First-principles data

Zr<sub>3</sub>SrPb<sub>2</sub>O<sub>9</sub> [P4/mmm]; GGA-PBE; formation energy -2.70 eV per atom
PbSc<sub>2</sub>MgO<sub>6</sub> [Imm2]; GGA-PBEsol; formation energy -2.54 eV per atom
Sn<sub>6</sub>V<sub>6</sub>Sc [P6/mmm]; GGA-PBE; formation energy -0.20 eV per atom
TiZrHf<sub>2</sub>Se<sub>8</sub> [P-42m]; GGA-PBE (remark: doubtful: it includes the strain energy of another functional's geometry); formation energy -0.96 eV per atom
In<sub>6</sub>N<sub>3</sub>P<sub>2</sub>As [P3m1]; LDA (remark: doubtful: it includes the strain energy of another functional's geometry); formation energy 0.00 eV per atom
W<sub>2</sub>Se<sub>3</sub>Te [Imm2]; PBE+D3(BJ); formation energy -0.42 eV per atom
AlIn<sub>3</sub>B<sub>2</sub>N<sub>6</sub> [Cm]; rev-vdW-DF2; formation energy -0.24 eV per atom
SnGeSiO<sub>6</sub> [Cc]; GGA-PBE; formation energy -1.97 eV per atom
WTa<sub>3</sub>C<sub>4</sub> [C2/m], C2/m-ordered, unlike-pair fraction 46%; r²SCAN; formation energy -0.49 eV per atom
Ge<sub>3</sub>SSe<sub>2</sub> [Immm]; LDA; formation energy -0.25 eV per atom
ZnCa<sub>3</sub>O<sub>4</sub> [P-6m2]; GGA-PBE; formation energy -2.46 eV per atom
ZrHf<sub>3</sub>S<sub>8</sub> [P-4m2]; GGA-PBE; formation energy -1.31 eV per atom